Simulation summary

MgSrNF (space group R3m, rhombohedral)
functional: EV93
mean electronic relative permittivity: 3.659
long-wavelength refractive index (mean over directions): 1.913

BaSrI2Cl2 (space group R3m, rhombohedral)
functional: PBEsol
mean electronic relative permittivity: 3.487
long-wavelength refractive index (mean over directions): 1.867
birefringence (extraordinary less ordinary index): -0.008

Ba2BiNbO6 (space group R-3, rhombohedral), +2% (0001) biaxial strain
functional: r²SCAN
mean electronic relative permittivity: 5.509
long-wavelength refractive index (mean over directions): 2.347
birefringence (extraordinary less ordinary index): -0.035

Mg5ZnTe3Se3 (space group R3, rhombohedral)
functional: PBEsol
mean electronic relative permittivity: 5.664
long-wavelength refractive index (mean over directions): 2.380
birefringence (extraordinary less ordinary index): 0.019

Ca2MgSe3 (space group Cc, monoclinic)
functional: r²SCAN
mean electronic relative permittivity: 3.861
long-wavelength refractive index (mean over directions): 1.965

dimagnesium silicate (Mg2SiO4) (space group P-3m1, trigonal), +3% (0001) biaxial strain
functional: AM05
mean electronic relative permittivity: 2.796
long-wavelength refractive index (mean over directions): 1.672
birefringence (extraordinary less ordinary index): 0.013
measured: unstrained Mg2SiO4 (forsterite): refractive index 1.67 (at 589 nm, single value for birefringent crystal); unstrained Mg2SiO4 (forsterite, Pnma): size of the birefringence 0.035 (at 589 nm)

Al4BAs3Sb2 (space group Cm, monoclinic)
functional: PBEsol
remark: doubtful
mean electronic relative permittivity: 11.27
long-wavelength refractive index (mean over directions): 3.357

Sr2Pb4Te5S (space group C2/m, monoclinic)
functional: PBEsol
remark: doubtful
mean electronic relative permittivity: 15.81
long-wavelength refractive index (mean over directions): 3.976